When the reaction GaCl3(g) → GaCl2* + Cl* (dissociative adsorption; GaCl2 goes to the Ga atom and Cl to the As atom) at a threefold atom at the trench's edge and the dimer atom that it bears (bare Ga and bare As) on clean GaAs(001)-β2(2×4) (2.55 nm² cell) is calculated with transition-state theory on RPBE//r2SCAN+rVV10 (remark: r2SCAN+rVV10 missed its lab check on barriers; one fragment hasn't reached its own site), the log10 of the rate of crossing the barrier in s⁻¹ (from the gas at 1 Torr, per free site, 400 °C) is -6.7, the log10 of the rate of crossing the barrier in s⁻¹ (from the gas at 1 Torr, per free site, 550 °C) is -5.1, the log10 of the rate of crossing the barrier in s⁻¹ (from the gas at 1 Torr, per free site, 700 °C) is -4.0, the log10 of the rate constant of crossing the barrier in s⁻¹ (from the adsorbed state, 400 °C) is 0.3, the log10 of the rate constant of crossing the barrier in s⁻¹ (from the adsorbed state, 550 °C) is 2.6 and the log10 of the rate constant of crossing the barrier in s⁻¹ (from the adsorbed state, 700 °C) is 4.3.
When the etch step Cl2(g) → Cl (near the surface, with no covalent bond to it) + Cl (on a further Si), with none of the surface's bonds parted (the first reaction of Cl2 near the Si-Ge back bond of (*Ge)SiCl3; once the site has reacted with 2 Cl2; Ge in place of two of the site's Si neighbours) on Si(100)-(2×1):Cl with one Cl on each dimer atom (1.18 nm² surface cell) is calculated with transition-state theory on HSE06-D3(BJ)//r2SCAN+rVV10 (remark: r2SCAN+rVV10 missed its lab check on barriers; a higher saddle may lie on the way; another bond may react more easily; includes the strain of a crowded layer), the log10 of the rate of crossing the barrier in s⁻¹ (from the gas at 1 Torr, per free site, 25 °C) is -20.7, the log10 of the rate of crossing the barrier in s⁻¹ (from the gas at 1 Torr, per free site, 250 °C) is -10.8, the log10 of the rate of crossing the barrier in s⁻¹ (from the gas at 1 Torr, per free site, 600 °C) is -5.3, the log10 of the rate constant of crossing the barrier in s⁻¹ (from the adsorbed state, 25 °C) is -14.5 and the log10 of the rate constant of crossing the barrier in s⁻¹ (from the adsorbed state, 250 °C) is -3.4.
We ran transition-state theory on HSE06-D3(BJ)//r2SCAN+rVV10 with a ωB97M-V cluster correction on the reaction O-H* + TiF4 → O-TiF3* + HF (first ligand exchange) on SiO2(101) (α-cristobalite, 4.9 single silanols/nm²) (1.63 nm² supercell) (remark: r2SCAN+rVV10 missed its lab check on barriers; the products lie above the transition state) and found that its log10 of the rate of crossing the barrier in s⁻¹ (from the gas at 1 Torr, per free site, 200 °C) is 2.3, its log10 of the rate of crossing the barrier in s⁻¹ (from the gas at 1 Torr, per free site, 300 °C) is 1.9, its log10 of the rate of crossing the barrier in s⁻¹ (from the gas at 1 Torr, per free site, 400 °C) is 1.6, its log10 of the rate constant of crossing the barrier in s⁻¹ (from the adsorbed state, 100 °C) is 0.8, its log10 of the rate constant of crossing the barrier in s⁻¹ (from the adsorbed state, 200 °C) is 3.1 and its log10 of the rate constant of crossing the barrier in s⁻¹ (from the adsorbed state, 300 °C) is 4.6.
When the reaction AsH3(g) + H* → AsH2* + H2(g) (exchange with a surface group; the two bonds swap partners) at a surface Ge atom on Ge(110) surface covered with adsorbed hydrogen (1.36 nm² surface cell) is calculated with transition-state theory on ωB97M-V//r2SCAN+rVV10 (remark: not checked against measurements), the log10 of the rate of crossing the barrier in s⁻¹ (from the gas at 1 Torr, per free site, 300 °C) is -16.1, the log10 of the rate of crossing the barrier in s⁻¹ (from the gas at 1 Torr, per free site, 400 °C) is -13.2, the log10 of the rate of crossing the barrier in s⁻¹ (from the gas at 1 Torr, per free site, 500 °C) is -11.1 and the log10 of the rate constant of crossing the barrier in s⁻¹ (from the adsorbed state, 300 °C) is -8.0.
We ran transition-state theory on ωB97M-V//r2SCAN+rVV10 on the etch step (*Ge)(*Si)SiF2 + HF(g) → (*Si)SiF3 + *GeH (HF breaking the Si-Ge back bond; once the site has reacted with 1 HF) on Si0.5Ge0.5(100)-(2×1), with one H on each dimer atom (at a site where one Si atom starts bonded to F at 1.60, F at 1.60, Si at 2.35, Ge at 2.38 Å, 1.22 nm² cell) (remark: r2SCAN+rVV10 missed its lab check on barriers; one random arrangement of the alloy) and found that its log10 of the rate of crossing the barrier in s⁻¹ (from the gas at 1 Torr, per free site, 25 °C) is -19.6, its log10 of the rate of crossing the barrier in s⁻¹ (from the gas at 1 Torr, per free site, 250 °C) is -9.9, its log10 of the rate of crossing the barrier in s⁻¹ (from the gas at 1 Torr, per free site, 600 °C) is -4.7 and its log10 of the rate constant of crossing the barrier in s⁻¹ (from the adsorbed state, 25 °C) is -12.9.
We ran transition-state theory on RPBE//r2SCAN+rVV10 on the ligand transfer F* + Zn(CH3)2 → CH3* + ZnF(CH3), which hands CH3 to a top Zn atom (originally bonded to 4 F and 1 O) on surface-fluorinated wurtzite ZnO(10-10), θ(F) = 11.9 nm⁻² (1.34 nm² surface cell) (remark: r2SCAN+rVV10 missed its lab check on barriers; other bonds change too; the products lie above the transition state; the surface is metastable, as it has a lower form) and found that its log10 of the rate of crossing the barrier in s⁻¹ (from the gas at 1 Torr, per free site, 150 °C) is -10.0, its log10 of the rate of crossing the barrier in s⁻¹ (from the gas at 1 Torr, per free site, 250 °C) is -7.8 and its log10 of the rate of crossing the barrier in s⁻¹ (from the gas at 1 Torr, per free site, 350 °C) is -6.3.
When the etch step (*N)2(*NH)SnF + H2O(g) → (*N)2SnF(OH)···*NH2 (H2O adding across the Sn-N back bond (to *NH); Sn in place of the reacting Si atom) on β-Si3N4(0001) with surface group densities of 6.0 nm⁻² for NH2 and 6.0 nm⁻² for NH (1.50 nm² surface cell) is calculated with transition-state theory on HSE06-D3(BJ)//r2SCAN+rVV10 (remark: r2SCAN+rVV10 missed its lab check on barriers), the log10 of the rate of crossing the barrier in s⁻¹ (from the gas at 1 Torr, per free site, 25 °C) is -1.4, the log10 of the rate of crossing the barrier in s⁻¹ (from the gas at 1 Torr, per free site, 250 °C) is -0.2, the log10 of the rate of crossing the barrier in s⁻¹ (from the gas at 1 Torr, per free site, 600 °C) is 0.6, the log10 of the rate constant of crossing the barrier in s⁻¹ (from the adsorbed state, 25 °C) is 4.6, the log10 of the rate constant of crossing the barrier in s⁻¹ (from the adsorbed state, 250 °C) is 8.3 and the log10 of the rate constant of crossing the barrier in s⁻¹ (from the adsorbed state, 600 °C) is 10.3.
When the ligand transfer F* + SiCl4 → Cl* + SiFCl3, which hands Cl to a top Ga atom (originally bonded to 5 F) on fivefold site of GaF3(01-12) (2.01 nm² surface cell) is calculated with transition-state theory on ωB97M-V//r2SCAN+rVV10 (remark: r2SCAN+rVV10 missed its lab check on barriers), the log10 of the rate of crossing the barrier in s⁻¹ (from the gas at 1 Torr, per free site, 150 °C) is 3.7, the log10 of the rate of crossing the barrier in s⁻¹ (from the gas at 1 Torr, per free site, 250 °C) is 3.0, the log10 of the rate of crossing the barrier in s⁻¹ (from the gas at 1 Torr, per free site, 350 °C) is 2.6, the log10 of the rate constant of crossing the barrier in s⁻¹ (from the adsorbed state, 150 °C) is 7.7, the log10 of the rate constant of crossing the barrier in s⁻¹ (from the adsorbed state, 250 °C) is 8.5 and the log10 of the rate constant of crossing the barrier in s⁻¹ (from the adsorbed state, 350 °C) is 9.0.
We ran transition-state theory on HSE06-D3(BJ)//r2SCAN+rVV10 with a ωB97M-V cluster correction on the etch step (*C)SiH3 + H(g) → *C• + SiH4(g) (H• breaking the last Si-C back bond, from the Si side; once the site has reacted with 2 H2) on 4H-SiC(0001) slab whose top-layer Si atoms are each capped with a single H (0.98 nm² surface cell) (remark: r2SCAN+rVV10 missed its lab check on barriers; a lower path may exist; on the hexagonally stacked one of this polytype's two terraces; other bonds change too; semilocal DFT tends to lower or remove radicals' barriers) and found that its log10 of the rate of crossing the barrier in s⁻¹ (from the gas at 1 Torr, per free site, 25 °C) is -2.1, its log10 of the rate of crossing the barrier in s⁻¹ (from the gas at 1 Torr, per free site, 250 °C) is 1.2 and its log10 of the rate of crossing the barrier in s⁻¹ (from the gas at 1 Torr, per free site, 600 °C) is 2.9.